First-principles data

Task: estimate the r²SCAN result for LaNiO2 [P4/mmm].
Answer: magnetization M 0.0 μ_B/atom

Q: What does r²SCAN+rVV10 give for magnesium scandium sulfide (MgSc₂S₃) [Immm, orthorhombic]?
A: The shear elastic modulus is 61 GPa and the Young's modulus E is 151 GPa.

Q: What does PBE0 give for LuBO₃ [P6₃/m, hexagonal] (remark: without LO-TO splitting)?
A: The highest phonon wavenumber at q = 0 (without LO–TO splitting) is 1256 cm-1.

Task: estimate the HSE result for Tl₃Sc₃Te₂Se₄ [C2/m, monoclinic].
Answer: calculated E_gap 1.0 eV

Q: What does HSE give for MgAlCH [R-3m]?
A: The calculated min. direct gap is 3.74 eV, the mass per unit volume is 2.56 g/cm3 and the E_hull (compound itself excluded from the hull) is 38 meV per atom.

Task: estimate the strained cells' levels (r²SCAN, without spin-orbit coupling) result for herzenbergite (SnS) (temperature: 600, bands: hse06, carriers: holes, doping: 19).
Answer: DP constant for holes 4.9 eV

Q: What does PBEsol, with the gap widened to HSE06's give for cadmium beryllium sulfide (CdBeS₂) [I4̄2d, tetragonal] (carriers: holes)?
A: The electronic dielectric constant with a scissor shift to the HSE06 band gap is 5.2 and the static dielectric constant with the band gap corrected to the HSE06 value is 8.7.

Task: estimate the r²SCAN result for magnesium zinc beryllium telluride (MgZn₂BeTe₄) [I4̄, tetragonal].
Answer: compression modulus 48 GPa

Q: What does a fit to the RPA's screening (on r²SCAN's bands) give for strontium lanthanum phosphide (Sr₃LaP₃) [R3c, rhombohedral]?
A: The range-separation parameter μ is 1.23 Å⁻¹.

Q: What does r²SCAN with independent particles and G0W0's gap give for dysprosium sulfide (Dy₂S₃) [R3̄c, rhombohedral]?
A: The Abbe number (νd) is 19.7, the polarization anisotropy of the absorption onset is 0.02 eV, the high-frequency dielectric constant ε∞ in the independent-particle approximation is 5.12, the theoretical maximum solar cell efficiency for a film 500 nm thick is 0.0 % and the linear absorption coefficient at a wavelength of 589 nm is 0.00 per μm.
Experiment gives Dy2S3 (γ, Th3P4-defect structure, I-43d) an electronic permittivity of 7.8.

Task: estimate the HSE result for MnGeO₄ [Pmn2₁, orthorhombic].
Answer: calculated min. direct gap 2.74 eV and calculated band gap including spin-orbit coupling 2.71 eV

Q: What does HSE give for Li₃Zr₄Ni₄In₃Pb [R3m, rhombohedral]?
A: The calculated E_gap is 0.7 eV.

Task: estimate the r²SCAN result for CaNbPd₆ intermetallic [Fm3̄m, cubic].
Answer: mass per unit volume 10.09 g/cm3, E_coh per atom 4.65 eV per atom and DOS at EF 0.134 per eV per atom

Task: estimate the r²SCAN+rVV10 result for IrTeSe [Pnma, orthorhombic].
Answer: shear elastic modulus 54 GPa and Young's modulus E 139 GPa

Q: What does HSE give for Cs2Te3 [Cmc21]?
A: The volume per atom is 48 Å3/atom.

Task: estimate the HSE result for Cs₄ZnSnBi₂Te₂ [Pccm, orthorhombic].
Answer: volume per atom 47 Å3/atom

Q: What does r²SCAN give for ruthenium silicide (Ru₅Si₃) [P4/mmm, tetragonal]?
A: The mass per unit volume is 9.62 g/cm3, the E_hull (compound itself excluded from the hull) is 51 meV per atom, the E_coh per atom is 6.13 eV per atom and the DOS at EF is 0.69 per eV per atom.

Task: estimate the r²SCAN result for BiAuP2S6 [R3].
Answer: volume per atom 24 Å3/atom

Task: estimate the r²SCAN+rVV10 result for the (101̄0) surface plane of potassium copper oxide (KCu₃O₂) [P3̄m1, trigonal].
Answer: surface energy σ 0.5 J m-2

Q: What does r²SCAN+U give for cesium nickel tungsten oxide (Cs₂Ni₂W₃O₁₂) [P2₁3, cubic] (temperature: 300)?
A: The four-phonon contribution to the total scattering rate of heat-carrying phonons at 300 K (BTE, r2SCAN+U) is 27.0 % and the r2SCAN+U BTE phonon MFP at 50% thermal conductivity accumulation at 300 K is 18.4 nm.

Task: estimate the r²SCAN+U result for Ni4TaNb4Sb3O24 [P-1].
Answer: magnetization M 0.0 μ_B/atom

Q: What does r²SCAN give for V4CP3 [P-3m1]?
A: The magnetization M is 0.0 μ_B/atom.

Task: estimate the r²SCAN result for the (101̄1) surface plane of AuBe₂ intermetallic [P6₃/mmc, hexagonal].
Answer: surface energy σ 1.6 J m-2

Q: What does r²SCANh give for Cs2LuGaO4 [I-4] (remark: without LO-TO splitting)?
A: The highest phonon wavenumber at q = 0 (without LO–TO splitting) is 787 cm-1.

Task: estimate the r²SCAN result for Y₂Sc₄SiS₅ [C2/m, monoclinic].
Answer: principal plasma energy ratio ħω_p,mid/ħω_p,max 0.98, solar absorptance of a flat surface 47 %, visible light transmittance of a film 200 nm thick 1 %, Q_LSP (−ε′/ε″) at 555 nm 0.00, reflectivity at 555 nm 23 % and reflectance difference between polarizations at 555 nm 3 points

Task: estimate the r²SCAN result for Sr2Pd9Sb3 [C2/c].
Answer: magnetization M 0.0 μ_B/atom

Q: What does HSE give for zinc tin oxide (Zn₄Sn₃O₁₀) [Pmn2₁, orthorhombic] (temperature: 300)?
A: The BTE-predicted c-direction phonon thermal conductivity κph at 300 K in HSE06 is 16.85 W m-1 K-1.

Task: estimate the r²SCAN, from the Fermi surface result for ScRh₄Zn₃ intermetallic [R3̄m, rhombohedral].
Answer: mean plasma frequency 5.23 eV

Task: estimate the r²SCAN result for palladium sulfide (Pd₂S) [Pn3̄m, cubic].
Answer: volume per atom 22 Å3/atom

Q: What does r²SCAN+rVV10 give for LiMgTiWO₆ [R3, rhombohedral]?
A: The magnetization M is 0.1 μ_B/atom.

Q: What does r²SCAN, from the Fermi surface give for B2 NiGa [Pm3̄m, cubic]?
A: The mean plasma frequency is 7.42 eV.

Task: estimate the r²SCAN result for the (010) surface of HfSnO4 [Cmmm].
Answer: surface energy σ 1.4 J m-2